Computed values

When the (11-20) surface of RuIr in P-6m2 (5.4 Å film) is calculated with HSE12s (remark: doubtful: it includes the strain energy of another functional's geometry), the surface energy is 3.6 J/m2.